Relaxed structures from a DFT study of these cases:
- C on O's site with added H near the interface of amorphous SiO2 on amorphous InGaZnO4 (model 2)
- C on O's site near the interface of amorphous SiO2 on amorphous InGaZnO4 (model 2)

They can include metastable forms and reference structures, such as a clean host or a free molecule. Learned potentials proposed many of the starting structures, and made any amorphous part.

A periodic cell (CGa20HIn20O149Si35Zn20, charge -1), relaxed in HSE06:
246
Lattice="11 0 0 0 11 0 0 0 26.7144" pbc="T T T"
O 6.948 1.4 0.122
In 8.34 5.687 0.054
In 0 9.047 0.083
O 3.534 9.064 0.113
Zn 9.007 1.148 0.207
O 7.22 3.895 0.524
Zn 10.701 3.513 0.633
O 6.717 6.875 0.717
O 6.835 9.447 0.905
Zn 5.895 0.108 0.976
O 9.749 10.56 0.983
Ga 2.553 10.533 1.096
Zn 2.688 7.575 1.229
O 9.786 7.873 1.35
O 9.484 2.391 1.734
Zn 2.325 2.586 1.746
O 3.996 6.272 1.702
O 4.234 0.018 1.797
O 1.471 9.184 1.798
O 0.968 4.066 2.041
O 9.055 5.335 2.042
O 1.633 0.862 2.129
Zn 10.728 6.542 2.331
In 8.523 9.255 2.287
Zn 10.547 0.767 2.438
In 7.912 3.438 2.607
In 5.755 6.675 2.589
O 3.551 3.374 2.923
O 1.523 6.839 2.91
In 2.885 5.283 3.213
O 6.609 2.035 3.385
O 7.488 7.661 3.433
Ga 4.57 10.279 3.49
O 8.929 10.86 3.539
O 6.773 5.095 3.631
Ga 1.641 8.585 3.63
O 3.539 8.776 3.705
Ga 8.513 5.992 3.805
O 6.371 10.229 3.754
In 0.109 3.637 3.88
Zn 4.81 2.432 4.004
Zn 1.915 0.792 4.217
O 0.184 1.649 4.218
O 9.164 4.069 4.363
O 4.464 6.301 4.406
O 10.107 6.713 4.367
O 3.856 0.654 4.48
Ga 7.352 0.707 4.466
O 0.919 10.012 4.591
O 1.607 4.65 5.05
Zn 6.893 8.716 5.104
Zn 10.067 0.14 5.156
Ga 5.748 5.189 5.325
Ga 3.729 7.759 5.449
O 1.796 7.795 5.522
O 4.568 3.698 5.563
O 8.63 1.411 5.668
O 5.021 9.075 5.948
Ga 2.797 3.63 6.13
In 0.198 6.388 6.136
O 6.659 6.792 6.091
O 8.322 9.608 6.073
O 6.167 1.001 6.245
O 2.441 1.809 6.322
In 9.052 3.328 6.443
O 7.035 4.275 6.389
Ga 1.09 9.489 6.442
In 4.275 0.148 6.525
O 0.007 10.99 6.892
O 9.501 5.378 6.996
O 4.019 6.714 7.007
O -0.001 3.074 7.22
Zn 7.868 0.469 7.314
Zn 6.173 2.748 7.273
Ga 7.735 5.867 7.306
O 2.685 9.905 7.251
Ga 0.917 1.482 7.388
O 10.84 8.351 7.409
Zn 5.595 7.811 7.469
Ga 9.019 8.87 7.568
O 2.78 4.166 7.894
O 8.058 2.366 8.146
O 1.119 6.177 8.072
Ga 3.005 6.08 8.361
O 8.184 7.45 8.367
O 4.392 0.632 8.603
Zn 0.774 4.242 8.592
O 8.343 10.165 8.758
Zn 3.302 2.518 8.947
O 5.375 3.093 8.982
O 7.12 5.326 9.01
O 1.579 1.501 9.103
O 5.402 8.762 9.052
Ga 0.611 7.801 9.201
In 3.529 9.72 9.16
O 2.549 7.763 9.538
O 4.168 5.804 9.809
Ga 8.504 2.736 9.885
Ga 5.633 4.666 9.91
Ga 8.662 6.111 9.872
O 0.444 9.55 10.018
Zn 9.797 10.589 10.021
O 9.849 1.507 10.153
O 10.292 7.025 10.207
In 7.028 8.956 10.274
In 5.245 1.341 10.44
Ga 0.521 2.166 10.502
C 0.973 4.056 10.64
O 9.053 4.379 10.569
H 0.552 5.07 10.605
O 3.753 2.694 10.892
O 3.436 10.596 11.032
O 7.248 2.07 11.117
Ga 3.68 7.103 11.151
O 7.842 7.161 11.182
O 6.037 10.59 11.312
O 8.691 9.738 11.508
Ga 2.66 3.975 11.595
O 5.944 4.76 11.735
In 1.504 10.181 11.692
O 5.261 7.87 11.894
O 0.843 1.162 12.033
Zn 10.39 4.56 12.085
In 9.637 7.94 12.228
O 3.037 5.729 12.286
O 2.649 8.305 12.262
In 7.569 0.355 12.451
Zn 6.914 3.381 12.663
In 4.348 9.657 12.71
In 6.663 6.426 12.765
O 10.731 6.309 12.865
Zn 1.454 6.99 13.116
O 0.239 9.12 13.233
O 2.603 3.437 13.393
O 6.202 1.827 13.54
O 10.291 3.345 13.722
O 8.049 4.658 13.663
In 1.018 2.089 13.843
O 8.134 7.562 13.841
O 2.346 10.575 13.757
O 8.824 0.558 13.961
In 3.483 5.063 14.246
O 5.524 10.464 14.169
O 5.292 6.204 14.43
Si 1.074 9.868 14.431
Si 9.136 3.99 14.681
Si 5.593 0.961 14.765
O 0.105 0.04 15.03
O 2.175 6.47 15.065
O 4.149 1.537 15.236
Si 9.481 10.875 15.222
Si 8.145 8.027 15.384
O 9.049 9.347 15.457
O 8.283 2.937 15.567
O 4.013 8.224 15.605
O 1.648 2.459 15.711
Si 5.289 7.235 15.707
O 1.425 8.892 15.664
O 9.871 4.909 15.825
O 6.578 8.164 15.808
Si 2.501 7.753 16.001
O 6.543 1.052 16.091
Si 3.164 2.417 16.13
O 3.881 3.984 16.159
O 8.719 7.061 16.526
O 9.121 0.654 16.586
Si 7.928 1.734 16.567
O 5.08 6.231 16.966
Si 9.394 5.741 17.123
Si 4.67 4.741 17.414
O 2.5 7.527 17.591
O 3.171 1.961 17.668
O 5.956 3.903 17.814
O 8.341 4.914 18.023
O 7.876 2.28 18.089
O 10.553 6.197 18.158
O 0.761 0.795 18.41
Si 7.388 3.737 18.549
O 3.684 4.801 18.666
Si 2.033 1.778 18.784
Si 2.571 7.92 19.151
O 1.417 3.189 19.269
O 9.886 9.782 19.255
O 2.986 9.457 19.412
Si 10.871 0.058 19.557
Si 10.864 6.555 19.709
O 1.144 7.527 19.775
O 3.66 7.052 19.949
O 2.907 1.076 19.958
Si 3.81 5.468 20.139
O 7.287 3.794 20.151
O 9.944 1.14 20.347
O 9.71 7.44 20.443
O 0.13 5.152 20.494
Si 2.575 10.595 20.496
Si 9.313 9.001 20.599
O 0.979 10.51 20.617
Si 1.271 4.007 20.657
O 5.252 5.285 20.77
O 2.655 4.774 21.02
O 7.725 9.064 20.959
Si 6.467 4.441 21.381
Si 9.417 0.6 21.788
O 1.007 2.889 21.792
O 9.844 9.991 21.827
O 7.799 0.545 21.9
O 3.231 10.442 21.933
O 7.374 5.446 22.223
Si 7.279 10.018 22.224
O 5.824 3.261 22.265
O 5.69 9.886 22.311
O 10.059 1.533 22.929
Si 4.418 10.594 22.992
Si 0.478 2.281 23.183
O 4.849 1.099 23.359
O 9.638 4.996 23.398
O 8.809 7.396 23.355
Si 8.269 5.868 23.498
Si 5.276 2.622 23.617
O 7.88 9.728 23.707
O 1.39 1.23 24.026
O 3.928 3.353 24.184
O 0.481 3.493 24.229
O 0.951 6.009 24.287
O 3.91 9.886 24.335
Si 8.889 8.645 24.384
Si 10.785 4.904 24.505
O 6.433 2.793 24.746
O 3.242 7.34 24.791
O 7.54 5.607 24.881
O 10.324 9.136 24.85
Si 2.072 6.384 25.391
Si 4.021 8.652 25.358
O 5.604 8.326 25.455
Si 1.203 1.282 25.654
Si 3.451 3.525 25.716
O 8.177 8.149 25.779
O 2.772 4.971 25.911
O 10.219 4.911 26.04
O 10.781 1.839 26.174
O 2.361 2.385 26.248
O 1.546 10.827 26.253
Si 6.343 2.861 26.368
Si 6.764 8.227 26.545
O 1.327 7.162 26.585
O 4.746 3.159 26.657

A periodic cell (CGa20HIn20O149Si35Zn20, charge -1), relaxed in HSE06:
246
Lattice="11 0 0 0 11 0 0 0 26.7144" pbc="T T T"
O 6.944 1.396 0.104
In 8.349 5.696 0.067
O 3.522 9.05 0.117
In 10.998 9.022 0.073
Zn 9.005 1.119 0.189
O 7.213 3.895 0.521
Zn 10.688 3.492 0.628
O 6.717 6.876 0.728
O 6.817 9.444 0.903
Zn 5.891 0.117 0.982
O 9.746 10.528 0.965
Ga 2.538 10.525 1.101
Zn 2.682 7.562 1.233
O 9.77 7.824 1.32
O 9.467 2.362 1.717
Zn 2.312 2.568 1.748
O 3.985 6.254 1.708
O 4.225 0.006 1.794
O 1.458 9.169 1.8
O 0.956 4.056 2.037
O 9.049 5.307 2.047
O 1.625 0.849 2.139
Zn 10.72 6.518 2.332
In 8.51 9.206 2.263
Zn 10.541 0.737 2.421
In 7.888 3.402 2.583
In 5.744 6.648 2.595
O 3.53 3.353 2.938
O 1.511 6.826 2.914
In 2.869 5.265 3.214
O 6.58 1.982 3.337
O 7.479 7.619 3.444
Ga 4.546 10.251 3.477
O 8.918 10.796 3.512
O 6.752 5.054 3.629
Ga 1.635 8.576 3.634
O 3.529 8.746 3.716
Ga 8.498 5.951 3.802
O 6.345 10.164 3.752
In 0.091 3.622 3.87
Zn 4.79 2.388 4.008
O 0.136 1.633 4.191
Zn 1.893 0.817 4.282
O 9.134 4.03 4.341
Ga 7.333 0.645 4.407
O 4.444 6.264 4.42
O 10.093 6.67 4.371
O 3.845 0.615 4.493
O 0.911 9.998 4.601
Zn 10.069 0.096 5.132
O 1.568 4.648 5.067
Zn 6.872 8.659 5.124
Ga 5.732 5.14 5.322
Ga 3.711 7.715 5.472
O 1.783 7.775 5.521
O 8.602 1.329 5.601
O 4.556 3.653 5.568
O 5.024 8.999 5.977
Ga 2.769 3.617 6.149
In 0.231 6.361 6.112
O 6.631 6.724 6.113
O 8.307 9.563 6.084
O 6.149 0.954 6.191
O 2.327 1.814 6.235
In 8.983 3.22 6.366
O 7.032 4.217 6.389
In 4.302 0.059 6.516
Ga 1.087 9.49 6.456
O 10.992 10.982 6.894
O 9.521 5.293 6.981
O 3.934 6.676 7.043
Zn 6.117 2.683 7.238
O 2.692 9.876 7.247
Zn 7.828 0.365 7.26
O 10.861 3.01 7.289
Ga 7.726 5.791 7.308
Ga 0.885 1.495 7.41
O 10.872 8.336 7.423
Zn 5.546 7.693 7.521
Ga 9.055 8.844 7.564
O 2.814 4.123 7.893
O 7.991 2.226 8.076
O 1.014 6.096 8.14
O 8.291 7.367 8.302
Ga 2.919 5.963 8.378
O 4.435 0.588 8.574
Zn 10.837 4.495 8.563
O 8.34 10.097 8.769
Zn 3.272 2.563 8.987
O 5.394 3.079 8.968
O 6.984 5.453 9.012
O 1.64 1.438 9.08
O 5.41 8.725 9.061
Ga 0.619 7.81 9.241
In 3.534 9.698 9.161
O 2.531 7.743 9.538
Ga 8.561 2.677 9.752
O 4.082 5.745 9.849
Ga 8.65 6.186 9.813
O 9.295 4.4 9.857
Ga 5.588 4.657 9.913
O 0.464 9.568 10.024
Zn 9.807 10.581 9.998
O 9.925 1.496 10.085
H 1.152 4.763 10.094
O 10.297 7.071 10.275
In 7.004 8.972 10.315
In 5.31 1.355 10.369
Ga 0.613 2.143 10.476
C 1.004 3.986 10.85
O 3.846 2.701 10.912
O 3.458 10.588 11.023
O 7.35 2.144 11.086
Ga 3.678 7.088 11.164
O 7.862 7.165 11.182
O 6.077 10.647 11.304
O 8.7 9.762 11.516
Ga 2.744 3.917 11.7
O 5.98 4.778 11.726
In 1.528 10.199 11.694
O 5.281 7.89 11.877
O 0.863 1.165 12.052
Zn 10.822 4.752 12.19
In 9.651 7.986 12.241
O 3.074 5.723 12.342
O 2.681 8.314 12.267
In 7.628 0.416 12.427
Zn 6.935 3.402 12.662
In 4.37 9.685 12.712
In 6.68 6.445 12.772
O 10.754 6.434 13.024
Zn 1.5 7.086 13.201
O 0.283 9.168 13.246
O 6.238 1.838 13.518
O 2.704 3.407 13.491
O 8.089 4.706 13.606
O 10.369 3.433 13.745
O 8.133 7.614 13.844
O 2.414 10.582 13.766
O 8.912 0.643 13.916
In 1.032 2.108 13.861
O 5.561 10.481 14.168
In 3.52 5.098 14.297
Si 1.128 9.907 14.442
O 5.329 6.247 14.452
Si 9.169 4.057 14.649
Si 5.633 0.979 14.757
O 0.159 0.084 15.028
O 2.212 6.509 15.109
Si 9.528 10.947 15.192
O 4.2 1.554 15.256
Si 8.17 8.094 15.384
O 9.047 9.434 15.419
O 8.288 3.001 15.512
O 4.05 8.26 15.647
O 1.67 2.442 15.736
Si 5.324 7.267 15.738
O 1.464 8.931 15.682
O 9.859 4.972 15.823
O 6.613 8.194 15.849
Si 2.538 7.795 16.041
O 6.603 1.084 16.069
Si 3.192 2.424 16.136
O 3.898 4.001 16.18
O 9.182 0.742 16.55
Si 7.972 1.804 16.533
O 8.8 7.165 16.529
O 5.106 6.246 16.983
Si 9.397 5.806 17.122
Si 4.673 4.763 17.438
O 2.524 7.562 17.627
O 3.199 1.975 17.68
O 5.941 3.911 17.862
O 8.293 5.011 17.995
O 7.93 2.361 18.051
O 10.562 6.201 18.176
O 0.778 0.806 18.416
Si 7.403 3.792 18.544
O 3.664 4.845 18.669
Si 2.05 1.793 18.786
Si 2.582 7.94 19.19
O 1.427 3.202 19.272
O 9.902 9.793 19.253
O 2.997 9.475 19.449
Si 10.88 0.074 19.56
Si 10.872 6.565 19.725
O 1.149 7.541 19.797
O 2.917 1.097 19.97
O 3.663 7.069 19.996
O 7.333 3.825 20.151
Si 3.811 5.481 20.154
O 9.939 1.151 20.341
O 9.714 7.451 20.449
O 0.142 5.162 20.509
Si 2.578 10.621 20.519
Si 9.318 9.013 20.594
O 0.981 10.537 20.633
Si 1.28 4.012 20.663
O 5.264 5.276 20.753
O 7.727 9.075 20.948
O 2.665 4.774 21.036
Si 6.479 4.442 21.377
Si 9.412 0.61 21.782
O 1.009 2.89 21.792
O 9.842 10.003 21.825
O 7.794 0.552 21.894
O 3.224 10.472 21.96
O 5.832 3.252 22.247
O 7.358 5.45 22.243
Si 7.276 10.024 22.215
O 5.686 9.887 22.304
O 10.053 1.54 22.926
Si 4.426 10.599 23.004
Si 0.476 2.28 23.18
O 4.873 1.097 23.376
O 9.627 4.991 23.405
O 8.801 7.395 23.358
Si 8.262 5.868 23.51
Si 5.287 2.627 23.61
O 7.877 9.732 23.699
O 1.386 1.225 24.02
O 3.932 3.352 24.173
O 0.478 3.489 24.229
O 0.94 6.005 24.286
O 3.92 9.889 24.347
Si 8.88 8.647 24.382
Si 10.778 4.897 24.508
O 6.443 2.815 24.736
O 3.226 7.342 24.781
O 10.319 9.128 24.844
O 7.541 5.617 24.899
Si 2.067 6.377 25.385
Si 4.011 8.646 25.361
O 5.589 8.301 25.457
Si 1.203 1.273 25.648
Si 3.45 3.518 25.706
O 8.163 8.164 25.778
O 2.772 4.967 25.9
O 10.217 4.902 26.044
O 10.779 1.825 26.167
O 2.359 2.38 26.24
O 1.547 10.819 26.249
Si 6.344 2.862 26.358
Si 6.751 8.222 26.545
O 4.745 3.151 26.646
O 1.324 7.15 26.585

A periodic cell (Ga20In20O150Si35Zn20), relaxed in r2SCAN:
245
Lattice="11 0 0 0 11 0 0 0 26.7144" pbc="T T T"
O 4.739 3.118 -0.001
In 8.256 5.715 0.037
O 1.288 6.967 0.081
O 3.517 9.172 0.07
In 10.964 9.174 0.119
O 6.96 1.412 0.229
Zn 8.968 1.212 0.255
Zn 10.686 3.487 0.624
O 7.208 3.92 0.582
O 6.58 6.879 0.689
O 6.813 9.472 0.874
O 9.715 10.638 1.026
Zn 5.907 0.136 1.118
Ga 2.547 10.599 1.131
Zn 2.772 7.724 1.208
O 9.847 7.934 1.39
O 3.889 6.323 1.727
Zn 10.984 6.379 1.68
O 9.502 2.44 1.793
Zn 2.33 2.643 1.77
O 1.508 9.179 1.803
O 4.213 0.044 1.858
O 0.955 4.184 1.985
O 9.116 5.44 2.027
O 1.605 0.921 2.137
In 8.503 9.317 2.279
Zn 10.521 0.808 2.517
In 5.699 6.714 2.602
In 7.935 3.506 2.679
O 3.453 3.43 3.051
O 1.211 6.803 3.145
In 2.803 5.388 3.276
O 7.462 7.753 3.347
O 6.608 2.104 3.435
O 6.811 5.171 3.625
Ga 1.579 8.583 3.642
Ga 4.563 10.276 3.56
O 8.953 10.891 3.589
Ga 8.54 6.155 3.7
O 3.505 8.764 3.679
O 6.391 10.301 3.699
In 0.16 3.666 3.867
Zn 4.808 2.497 4.046
Zn 1.945 0.841 4.25
O 0.22 1.685 4.269
O 9.244 4.144 4.378
O 4.463 6.325 4.403
O 3.872 0.702 4.493
Ga 7.351 0.762 4.516
O 0.917 10.04 4.606
O 1.607 4.721 5.13
Zn 6.917 8.791 5.09
Zn 10.097 0.135 5.211
O 9.414 6.821 5.182
Ga 5.794 5.266 5.365
Ga 3.772 7.823 5.457
O 4.661 3.753 5.649
O 1.831 7.834 5.567
O 8.678 1.411 5.697
O 5.039 9.17 5.879
O 6.653 6.914 6
Ga 2.85 3.704 6.198
In 0.334 6.412 6.165
O 8.299 9.674 6.152
O 6.224 1.092 6.256
O 2.523 1.873 6.341
O 7.211 4.457 6.42
In 9.126 3.28 6.467
Ga 1.141 9.537 6.478
In 4.328 0.235 6.554
Ga 8.23 6.123 6.677
O 0.075 0.037 6.942
O 4.072 6.762 6.979
O 9.8 5.24 7.193
Zn 6.26 2.869 7.303
O 0.06 3.038 7.286
O 2.744 9.974 7.255
Zn 7.906 0.465 7.392
Ga 1.024 1.513 7.436
O 10.898 8.371 7.409
Zn 5.684 7.79 7.498
Ga 9.069 8.855 7.585
O 2.819 4.253 7.943
O 8.103 2.36 8.193
O 1.188 6.206 8.203
O 8.268 7.264 8.194
Ga 3.111 6.086 8.377
O 4.509 0.67 8.636
Zn 0.159 4.513 8.553
O 8.472 10.109 8.828
Zn 3.45 2.685 8.928
O 5.358 3.196 8.985
O 5.59 8.91 8.967
O 1.847 1.581 9.088
Ga 0.774 7.853 9.199
In 3.65 9.764 9.161
O 7.493 4.883 9.527
O 2.725 7.819 9.498
O 4.529 6.014 9.631
Ga 8.85 6.212 9.756
O 10.344 1.388 9.923
Ga 8.338 3.179 9.851
O 0.774 9.623 9.912
Ga 5.726 4.684 10.029
Zn 10.019 10.42 10.008
O 9.895 4.51 10.088
O 10.33 7.323 10.185
In 7.061 9.039 10.414
In 5.234 1.339 10.522
Ga 1.04 1.85 10.67
O 9.364 1.894 10.895
O 3.641 2.642 10.988
Ga 3.772 7.077 11.048
O 7.03 2.477 11.117
O 7.949 7.17 11.143
O 3.614 10.574 11.106
O 6.282 10.751 11.401
O 8.876 9.822 11.541
O 2.567 5.719 11.573
O 1.112 3.337 11.786
O 5.395 7.956 11.784
In 1.704 9.885 11.769
Zn 10.658 4.675 11.932
O 5.662 4.893 11.885
Ga 2.916 3.952 12.014
O 0.832 0.724 12.082
In 7.955 0.711 12.233
In 9.697 7.99 12.285
O 2.854 8.166 12.338
Zn 6.599 3.472 12.814
O 10.77 6.317 12.842
In 6.725 6.521 12.766
In 4.494 9.63 12.83
Zn 1.56 6.856 13.07
O 0.366 9.028 13.331
O 6.414 1.736 13.584
In 0.387 1.968 13.644
O 10.087 3.572 13.631
O 7.828 4.828 13.646
O 9.328 0.828 13.801
O 8.184 7.673 13.879
O 2.57 10.342 13.86
In 3.711 5.026 14.168
O 5.648 10.368 14.322
O 5.332 6.427 14.409
Si 1.23 9.776 14.521
Si 8.966 4.191 14.624
O 1.957 2.729 14.722
Si 5.747 0.889 14.812
O 2.322 6.452 14.997
O 0.296 0.012 15.098
Si 9.646 0.03 15.169
O 4.302 1.528 15.205
O 8.904 9.634 15.349
Si 8.175 8.198 15.41
O 8.141 3.081 15.473
Si 3.113 2.433 15.767
O 9.705 5.07 15.789
Si 5.332 7.277 15.8
O 4.045 8.252 15.835
O 1.435 8.806 15.792
O 6.646 8.17 15.959
O 6.691 1.033 16.148
O 3.873 3.926 16.131
Si 2.537 7.664 16.063
O 9.315 0.934 16.454
Si 8.012 1.881 16.533
O 8.957 7.369 16.552
O 5.129 6.129 16.948
Si 9.316 5.908 17.118
O 2.524 1.911 17.155
Si 4.648 4.657 17.394
O 2.443 7.311 17.637
O 5.902 3.783 17.852
O 8.101 5.173 17.916
O 8.061 2.475 18.036
O 10.481 6.109 18.223
O 0.485 0.705 18.335
Si 1.777 1.696 18.541
Si 7.381 3.853 18.514
O 3.632 4.704 18.629
O 1.269 3.088 19.194
Si 2.517 7.785 19.18
O 9.806 9.668 19.333
O 2.946 9.326 19.406
O 2.857 0.975 19.519
Si 10.753 10.98 19.584
Si 10.81 6.46 19.772
O 1.085 7.443 19.833
O 3.597 6.918 19.999
O 7.346 3.859 20.127
Si 3.754 5.326 20.125
Si 2.561 10.604 20.331
O 9.84 1.054 20.401
O 0.075 5.041 20.533
O 9.665 7.331 20.541
Si 1.196 3.866 20.612
O 0.971 10.533 20.573
Si 9.272 8.894 20.696
O 5.186 5.126 20.778
O 2.602 4.59 20.976
O 7.686 8.955 21.061
Si 6.476 4.4 21.379
O 0.952 2.737 21.75
O 3.285 10.694 21.754
Si 9.36 0.516 21.857
O 9.829 9.913 21.9
O 7.741 0.456 21.972
O 7.327 5.469 22.213
O 5.935 3.183 22.301
O 5.619 9.795 22.331
Si 7.208 9.933 22.29
Si 4.364 10.6 22.932
O 10.003 1.469 22.989
Si 0.434 2.219 23.18
O 4.909 1.033 23.443
O 9.591 4.95 23.409
O 8.822 7.358 23.399
Si 8.228 5.842 23.496
Si 5.343 2.569 23.653
O 7.805 9.661 23.783
O 1.359 1.188 24.044
O 3.977 3.303 24.204
O 0.471 3.475 24.19
O 3.721 9.807 24.182
O 0.902 5.997 24.387
Si 8.858 8.604 24.431
Si 10.743 4.866 24.511
O 6.468 2.762 24.816
O 7.466 5.57 24.865
O 3.154 7.319 24.94
O 10.286 9.135 24.892
Si 3.958 8.687 25.314
O 5.555 8.399 25.405
Si 2.032 6.296 25.508
Si 1.166 1.266 25.666
Si 3.466 3.455 25.727
O 8.14 8.069 25.822
O 2.764 4.887 25.941
O 10.164 4.883 26.056
O 10.747 1.85 26.178
O 2.362 2.324 26.26
O 1.472 10.81 26.296
Si 6.347 2.856 26.435
Si 6.691 8.247 26.53
